{"compound": "interfacial In in the Ru(0001)/β-Si3N4(0001) coincidence-lattice supercell", "system": "most stable site, one solute atom per 1.58 nm², matched at 25:3 surface cells, rotated by 30°, Si3N4 strained by 2.6% and 2.6%", "method": "r2SCAN", "remark": "an idealized interface, with no sites tried inside the Si3N4", "shortest In-Ru distance from the solute [Å]": 2.69, "shortest In-N distance from the solute [Å]": 2.72, "shortest In-Si distance from the solute [Å]": 3.38, "Bader charge of the In solute [e]": 0.75, "Hirshfeld magnetic moment of the In solute [μB]": 0.00, "Voronoi volume of the In solute [Å³]": 16.2}